Calculated properties

compound, symmetry, system, theory, computed band gap [eV]
TiTa3, #12, -, r²SCAN, 0.00
BeAl2SnP4, #82, -, HSE, 1.91
CaAu2O4, I41/a, start: r²SCAN, GW (G0W0 from r2SCAN), 3.48
Pa3Rh3Sb4, #160, -, HSE, 0.35